DFT results

According to PBEsol, BaMnP2S8 (space group P-3) (remark: doubtful) has a CBM effective mass of 0.43 m_e.
At the r²SCAN level, Co3 O12 Te4 Zn1 (space group P-1, no. 2) (remark: not the ground state; doubtful) shows a CBM effective mass of 4.52 m_e.
According to HISS, a free-standing 2D crystal of S7 Se1 Sn3 Zr1 (space group Pm, no. 6) (2 layers) has a CBM effective mass of 0.34 m_e.
At the LDA level, Hg1 Se1 (space group Pnma, no. 62) shows a CBM effective mass of 0.26 m_e. Experimentally, Hg1 Se1 (F-43m) has an electron mass of 0.03 m_e (density-of-states).
According to vdW-DF2, GaSiO3 (space group P-31m) has a CBM effective mass of 0.39 m_e.
According to rMS-RPBEl, LiCdInSe3 (space group Cm) has a CBM effective mass of 0.18 m_e.
According to r²SCAN, Ba2 Bi2 Sr1 (space group P-3m1, no. 164) (remark: doubtful) has a CBM effective mass of 0.14 m_e.
According to LDA+U, a free-standing 2D crystal of F12 Ni1 V2 (space group P-1, no. 2) (2 layers) (remark: doubtful) has a CBM effective mass of 8.75 m_e.
According to HSE12, BaVRuO6 (space group P312) (remark: not the ground state; doubtful) has a CBM effective mass of 1.36 m_e.
According to rVV10, Pb1 Te2 Zn1 (space group R3m, no. 160) (remark: doubtful) has a CBM effective mass of 0.33 m_e.
At the HSE06 level, CsZnI3 (space group C2/m) shows a CBM effective mass of 0.34 m_e.
According to LDA, Ag2 Ga2 S1 Se3 (space group C2, no. 5) has a CBM effective mass of 0.06 m_e.